Computed values

Compound, Symmetry, Case, Functional, Remark, Result
the aqueous equilibrium [B(OH)4]⁻ + C2H2O4 ⇌ [B(C2O4)(OH)2]⁻ + 2 H2O, -, "ligand, in any protonation state: oxalate", r2SCAN-D4/SMD//B3LYP-D4 with 12 explicit outer waters, "not checked against measurements, and ωB97M-V/SMD's mean absolute error on binding constants is 1.8 log units", logarithmic equilibrium constant log K at 25 °C 6.4
WCl6 on clean Co(0001), -, "coverage 1.19 per nm², intact", r2SCAN+rVV10, "partly dissociated, with a bond stretched by over 18%; at best metastable, as a reacted form is lower in r2SCAN+rVV10", "deformation energy of the substrate 0.16 eV; deformation energy of the adsorbate 2.05 eV; interaction energy (E_int) of the distorted fragments, adsorbate and surface -5.43 eV; dispersion component of the adsorption energy from the nonlocal correlation functional -0.82 eV"
bare (110) face of tungsten, -, "H2 adsorbed on a full inhibitor layer of hexafluoroacetylacetone (enol) (bound by Hhfac → C5HO2F6* + ½ H2; 2.0 per nm²), 1.48 nm² cell, gas at 10 Pa", transition-state theory on r2SCAN+rVV10, this method missed its lab check on layers' densities and losses; the adsorbed molecule has a nearly broken bond, "base-10 logarithm of the equilibrium fractional coverage of the intact adsorbate at 250 °C, without reactions -4.1"
free-standing rutile (P42/mnm) TiO2(110) slab with 2 cation layers, -, bare, r2SCAN+rVV10, not checked against measurements; the k-mesh can miss a band edge, E_vac − E_VBM averaged over both surfaces 7.82 eV; average electron affinity (EA) of the top and bottom surfaces 5.01 eV; calculated E_g (counting any surface states) 2.8 eV
*CH3CH2CH2CH2 → *CH3CH2CHCH2 + *H over Ir(211), -, -, rev-vdW-DF2, not checked against measurements, ΔE_r (each adsorbed species calculated separately) -0.81 eV
cubic RhSi (rhodium silicide), P213, "freestanding [110]-oriented nanowire, 0.86 nm in diameter,, 30 atoms per repeat, as Rh15Si15, 300 K, current along the wire", PBEsol + non-self-consistent spin-orbit coupling on rescaled r2SCAN geometries, not checked against measurements; functionals differ widely on its moments; the k-mesh may miscount a channel, ballistic Landauer conductance 1.47 G₀; ballistic electrical conductance divided by cross-section area 0.197 ×10¹⁵ S/m²; bulk-normalized ballistic conductance per area 1.99; σ/σ_bulk in the constant relaxation time approximation with τ = τ_bulk 0.853
a Si dangling bond (backed by two Si and one O) near the interface of Al-doped HfO2/SiO2 on Si(001), -, "0.6 Å into the Si from interface 1, the upper (001) face of Si against SiO2", TASK, one site in one model; shallow levels aren't counted, stable charge state at the Si VBM 0.00 e; defect charge state with the Fermi level at the Si conduction band edge -1 e
gas-phase dissociative electron attachment e⁻ + Sn(NMe2)3 → Sn(NMe2)2⁻ + NMe2, -, -, ωB97M-V//ωB97X-D3(BJ), not checked against measurements, "E_th (thermochemical, 0 K) 0.32 eV"